Q: What does GLLB-SC give for beta-quartz silicon(IV) oxide (+4.5% [1-100] uniaxial strain) (remark: doubtful)?
A: The hole effective mass (harmonic mean over directions) is 4.098 m_e.

Task: estimate the GGA-PBEsol result for C15 Bi2K.
Answer: E_form -0.30 eV/atom

Q: What does GGA-PBEsol give for ordered ZnS0.5Se0.5 (R3m) (remark: without LO-TO splitting)?
A: The highest Γ-point phonon frequency is 301 1/cm.

Q: What does GGA-PBEsol give for Mg6N2PSb (P4/mmm) (-3.6% [110] uniaxial strain)?
A: The strain energy per atom is 11.86 meV atom⁻¹ and the uniaxial normal stress (compression negative) is -7.022 GPa.